AlInSe₂, 2D form; HSE06@PBE (remark: doubtful); conduction band minimum below the vacuum level: 3.65 eV
Ruddlesden-Popper Ba2PbO4 (I4/mmm), (001) surface, 6.6 Å film; PBE+D3(BJ); conduction band minimum below the vacuum level: 2.14 eV
CsCl-type caesium bromide (110) surface (Pm-3m, cubic), slab thickness = 12.0 Å; DFT-PBEsol; conduction band minimum below the vacuum level: 1.28 eV
AlIn₄As₅ (010) surface (Cm, monoclinic), slab thickness = 6.5 Å; DFT-r2SCAN; conduction band minimum below the vacuum level: 4.50 eV
2H-WSSe, 2D form, 3-layer; rev-vdW-DF2 (remark: doubtful); conduction band minimum below the vacuum level: 3.44 eV
Zn3S2Se (Imm2), (100) surface, 7.6 Å film; HSE06@PBE; conduction band minimum below the vacuum level: 3.08 eV
3R-gallium monoselenide, 2D form, thickness 1 layer; WC; conduction band minimum below the vacuum level: 3.71 eV; vs lab value: GaSe (phase not stated): electron affinity 3.35 eV
SnHf₂O₆, 2D form; DFT-PBEsol; conduction band minimum below the vacuum level: 4.63 eV
SiGeC₂ (100) surface (P-4m2, tetragonal), 7.9 Å film with H-terminated surfaces; DFT (LDA); conduction band minimum below the vacuum level: 2.82 eV
Hg₃SeTe₂ (11-20) surface (P3m1, trigonal), slab thickness = 9.0 Å; DFT-PBEsol; conduction band minimum below the vacuum level: 4.42 eV
vacancy-ordered double perovskite cesium chlorostannate (111) surface, slab thickness = 18.6 Å; PBEsol+D3(BJ); conduction band minimum below the vacuum level: 4.02 eV
Lu2S3 (R-3c), (0001) surface, 12.0 Å film; HSE06@PBE; conduction band minimum below the vacuum level: 4.46 eV
4H-zinc monosulfide (11-20) surface (P6₃mc, hexagonal), slab thickness = 9.6 Å; DFT-PBE; conduction band minimum below the vacuum level: 3.68 eV; vs lab value: ZnS (phase not stated): electron affinity 3.8 eV
t-zirconium(IV) oxide (100) surface, slab thickness = 7.2 Å; DFT-HSE06; conduction band minimum below the vacuum level: 1.81 eV; vs lab value: ZrO2 (phase not stated): electron affinity 2.07 eV
AlB₃N₄, 2D form; DFT (LDA); conduction band minimum below the vacuum level: 1.44 eV
AlGa₅N₆ (10-10) surface (P31m, trigonal), slab thickness = 9.6 Å; HSE06@PBE; conduction band minimum below the vacuum level: 3.63 eV
GeSiO₄ (100) surface (Cmmm, orthorhombic), slab thickness = 12.3 Å; PBEsol+D3(BJ); conduction band minimum below the vacuum level: 5.64 eV
ZnCd₂Se₃ (100) surface (I-4m2, tetragonal), slab thickness = 6.4 Å; PBE+D3(BJ); conduction band minimum below the vacuum level: 3.95 eV
zinc-blende SiGe (F-43m), (110) surface, 7.9 Å film, hydrogen-capped; r²SCAN+rVV10; conduction band minimum below the vacuum level: 3.27 eV
aluminium arsenide (AlAs), thin (10-10)-oriented layer, approx. thickness 14 Å, Sb instead of the outermost As; PBEsol+D3; conduction band minimum below the vacuum level: 3.85 eV
Cd₂CaP₂ (11-20) surface (P-3m1, trigonal), slab thickness = 4.3 Å; DFT-PBE; conduction band minimum below the vacuum level: 3.49 eV
Ge₄SSe₂Te, 2D form; DFT-PBEsol; conduction band minimum below the vacuum level: 3.38 eV
AlScN₂ (11-20) surface (P3m1, trigonal), slab thickness = 8.3 Å; DFT-PBE; conduction band minimum below the vacuum level: 2.17 eV
Cd4HgTe5 (R3m), (11-20) surface, 9.2 Å film; DFT-PBEsol; conduction band minimum below the vacuum level: 4.00 eV